wurtzite AlP (P63mc), +0.8% biaxial strain in the (0001) plane by PET-OMat-S (machine-learned potential) -> energy difference ΔE with respect to the unstrained lattice 1.581 meV per atom, average in-plane stress (tensile positive) 1.491 GPa
HfPtSe3Te (P3m1), biaxially strained by -0.75% in the (0001) plane by optB88-vdW -> energy difference ΔE with respect to the unstrained lattice 1.302 meV per atom, average in-plane stress (tensile positive) -1.008 GPa
ordered Sn0.5Ge0.25Si0.25 (Pmm2), biaxially strained by +0.75% in the (001) plane by HSE06 -> energy difference ΔE with respect to the unstrained lattice 0.982 meV per atom, average in-plane stress (tensile positive) 0.757 GPa
AsB4PSb2 (I-42m), biaxially strained by +3% in the (001) plane by TM -> energy difference ΔE with respect to the unstrained lattice 20.63 meV per atom, average in-plane stress (tensile positive) 7.091 GPa
Ga2BAs3 (I-4m2), +1.5% biaxial strain in the (001) plane by MS-PBEl -> energy difference ΔE with respect to the unstrained lattice 4.540 meV per atom, average in-plane stress (tensile positive) 2.041 GPa
silver(I) nitrate (R-3c), +4.5% [0001]/[11-20] shear strain by GGA-PBEsol -> energy difference ΔE with respect to the unstrained lattice 0.849 meV per atom, stress in shear 0.472 GPa
Ruddlesden-Popper Ba2ZrO4 (I4/mmm), +4.5% shear strain between [110] and [001] by PET-OMAD-S (machine-learned potential) -> energy difference ΔE with respect to the unstrained lattice 4.722 meV per atom, stress in shear 2.028 GPa
Ag2GeMgSe4 (I-4), -0.8% axial strain in the [100] direction by r²SCAN -> energy difference ΔE with respect to the unstrained lattice 0.135 meV per atom, stress along the uniaxial loading direction (positive for tension) -0.207 GPa
lead diselenide (Pa-3), biaxially strained by +1.2% in the (111) plane by r²SCAN -> energy difference ΔE with respect to the unstrained lattice 0.882 meV per atom, average in-plane stress (tensile positive) 0.374 GPa
ordered MgSe0.5Te0.5 (P3m1), +6.75% [0001]/[1-100] shear strain by PET-MAD-S 1.6 (machine-learned potential) -> energy difference ΔE with respect to the unstrained lattice 5.014 meV per atom, stress in shear 0.816 GPa
MnFe2Ni (I4/mmm), +2% biaxial strain in the (001) plane by PET-OMat-S (machine-learned potential) -> energy difference ΔE with respect to the unstrained lattice 5.398 meV per atom, average in-plane stress (tensile positive) 3.518 GPa
Ra2AsI (R-3m), -2% uniaxial strain along [11-20] by r²SCAN -> energy difference ΔE with respect to the unstrained lattice 1.898 meV per atom, stress along the uniaxial loading direction (positive for tension) -0.656 GPa
Ga4BAs5 (R3m), -0.5% uniaxial strain along [11-20] by GFN1-xTB (tight binding) -> energy difference ΔE with respect to the unstrained lattice 0.135 meV per atom, stress along the uniaxial loading direction (positive for tension) -0.407 GPa
MgCN2 (R-3m), +1.5% shear strain between [11-20] and [1-100] by PET-OMat-S (machine-learned potential) -> energy difference ΔE with respect to the unstrained lattice 0.373 meV per atom, stress in shear 0.718 GPa
Ga2S2Te (I41md), -3% axial strain in the [100] direction by WC -> energy difference ΔE with respect to the unstrained lattice 4.070 meV per atom, stress along the uniaxial loading direction (positive for tension) -1.627 GPa
InAl4N2P3 (R3m), +1% biaxial strain in the (10-10) plane by r²SCAN -> energy difference ΔE with respect to the unstrained lattice 2.226 meV per atom, average in-plane stress (tensile positive) 2.050 GPa